Compound, Symmetry, Case, Functional, Remark, Result
orthorhombic Ag9Cu, Pmmm, -, LDA, doubtful: it includes the strain energy of another functional's geometry, ΔHf 0.1 eV/atom
Cs3TaSe4, I-42m, -, GAM, without LO-TO splitting, highest-frequency Γ mode without LO–TO splitting 254 cm⁻¹
tetragonal Nd2FeIrO6, P4/mmm, -, PET-OMat-S (machine-learned potential), -, min. optical phonon freq. at Γ (imag. as negative) -296.7 cm⁻¹
rhombohedral PdHgF6, R-3, -, AM05, doubtful: it includes the strain energy of another functional's geometry, ΔHf -1.3 eV/atom
trigonal CsGeO6Cl, P312, "+1.6% uniaxial strain along [11-20], other dimensions held", r2SCAN+D3(BJ), doubtful, hole effective mass mh* harmonically averaged over directions 6.072 m0
cubic NaCaP, F-43m, -, PET-MAD-S 1.6 (machine-learned potential), -, min. optical phonon freq. at Γ (imag. as negative) 205.9 cm⁻¹
orthorhombic RbCuCaS2, Cmme, -, TM, -, ΔHf -1.2 eV/atom
rhombohedral LiAlPb2O6, R3, -, HSE06, -, computed smallest valence-to-conduction band gap at the same k-point 2.078 eV
trigonal K2MgCoH6, P-3m1, at 2.5 GPa, AM05, -, density of electronic states g(E) within roughly 0.2 eV on either side of the Fermi level 0.290 states/eV per atom
tetragonal Ti2RuNiBi2, I-42d, "+1.6% biaxial strain in the (001) plane, other dimensions held", HSE06, -, nearest-neighbor distance averaged over all atoms 2.618 Å; shortest center-to-vertex distance in the Bi coordination polyhedron 2.614 Å; first-shell Bi bond distance (max.) 3.123 Å
monoclinic C8H8N2O2, C2/c, at 4.5 GPa, HISS, -, computed smallest valence-to-conduction band gap at the same k-point 3.681 eV
triclinic C3H7NO2, P-1, at 1 GPa, rVV10, doubtful: it relaxed to a cell whose proportions differ from the given one's by over 8%, CBM effective mass 2.40 m0